When sulfur on the phosphorus site in Al2NP [R3m] (14.3% S substitution) is calculated with PBE+D3(BJ), the cell parameter a is 3.423 Å, the c-axis lattice parameter is 17.37 Å, the mean dopant–neighbour distance over the 4 closest atoms is 2.295 Å and the volume change per atom is -1.069 %. When a neutral bismuth vacancy in half-Heusler LiMgBi [F-43m] (24-atom host supercell) is calculated with mBJ (remark: doubtful), the net magnetic moment of the simulation cell (spin only) is 0.041 μ_B and the largest single-site spin moment (m_max) is 0.001 μ_B. We ran PBE on the (110) surface of MoCrB2 [I41md] (6.4 Å film) (remark: doubtful) and found that its surface energy σ is 2.75 J/m^2. When Al3Ga3P2As3Sb [Cm] is calculated with SCAN (remark: doubtful: it includes the strain energy of another functional's geometry), the formation energy per atom is -0.44 eV atom⁻¹. We ran LDA on lead on the arsenic site in YCuAsP [P4/nmm] (25% Pb substitution) (remark: doubtful) and found that its DOS near EF (about ±0.4 eV) is 0.256 states/eV per atom. When a (0 0 1)-oriented surface of titanium vanadium nitride Ti2VN3 [I4/mmm] (12.5 Å thin film) is calculated with PBEsol, the work function φ is 3.18 eV. When ordered Si1.5Ge0.5C [P21] is calculated with revPBE+D3(BJ), the DOS near EF (about ±0.4 eV) is 0.173 states/eV per atom. We ran GFN1-xTB (tight binding) on a neutral Ge-on-Si antisite (next to 4 C) in Si2CGe [R3m] (32-atom cell) and found that its DOS near EF (about ±0.4 eV) is 0.126 states/eV per atom.